Compound  Symmetry  System  Theory  Result
Al3As2Sb  I-4m2  at 4 GPa  DFT-r2SCAN  lowest zone-center optical phonon frequency (negative if imaginary) 70.50 1/cm; average lattice thermal conductivity at 300 K 45.57 W/(m K); phonon thermal conductivity κph in the plane normal to c at 300 K 51.49 W/(m K); mean κ_lat of the monoisotopic crystal at T = 300 K 46.27 W/(m K)
rhombohedral BiCd₂O₆Sb  R3̄, No. 148  cell parameters taken from Zn₂BiSbO₆  r²SCAN+D3(BJ)  lowest zone-center optical phonon frequency (negative if imaginary) 76.30 1/cm; mean high-frequency relative permittivity 4.734; direction-averaged n(0) 2.176; extraordinary minus ordinary refractive index 0.088
orthorhombic Al₂La₂Sc  Cmmm, No. 65  -  DFT-PBEsol  lowest zone-center optical phonon frequency (negative if imaginary) 77.87 1/cm
trigonal AgScSe₂  P3̄m1, No. 164  P = 3 GPa  DFT-PBEsol  lowest zone-center optical phonon frequency (negative if imaginary) 74.55 1/cm; average lattice thermal conductivity at 300 K 1.713 W/(m K); phonon thermal conductivity κph in the plane normal to c at 300 K 1.788 W/(m K); κL along the c axis at 300 K 1.562 W/(m K); mean κ_lat of the monoisotopic crystal at T = 300 K 1.717 W/(m K)
rhombohedral Ga₂HfMgO₆  R3, No. 146  [112̄0] axis strained by +2.4%, remaining dimensions unchanged  DFT-r2SCAN  lowest zone-center optical phonon frequency (negative if imaginary) 135.9 1/cm; mean high-frequency relative permittivity 3.977; direction-averaged n(0) 1.994
tetragonal AlCuSe₄Sn  I4̄, No. 82  (001) biaxial strain, ε = +2%  DFT-PBEsol  lowest zone-center optical phonon frequency (negative if imaginary) 63.88 1/cm
trigonal ordered CdS₀.₂₅Se₀.₂₅Te₀.₅  P3m1, No. 156  -  PET-OMAD-S (machine-learned potential)  lowest zone-center optical phonon frequency (negative if imaginary) 24.40 1/cm
cubic GeNi  P2₁3, No. 198  -  DFT-PBEsol  lowest zone-center optical phonon frequency (negative if imaginary) 81.88 1/cm
CsRbCa2P2  P4mm  -  DFT-PBEsol  lowest zone-center optical phonon frequency (negative if imaginary) 50.92 1/cm; mean high-frequency relative permittivity 5.843; direction-averaged n(0) 2.417
tetragonal AlBP₂  P4̄m2, No. 115  -  DFT-PBEsol  lowest zone-center optical phonon frequency (negative if imaginary) 100.6 1/cm
orthorhombic Fe₂Ge₄IrRuSr₂  C222, No. 21  -  DFT-PBEsol  lowest zone-center optical phonon frequency (negative if imaginary) 72.99 1/cm
tetragonal GeSi₃TaW  P4mm, No. 99  (100) biaxial strain, ε = -0.8%  DFT-PBEsol  lowest zone-center optical phonon frequency (negative if imaginary) 137.6 1/cm